trigonal BGaNP (P3m1), P = 8 GPa; PBEsol (remark: without LO-TO splitting); highest Γ-point phonon frequency: 927 cm⁻¹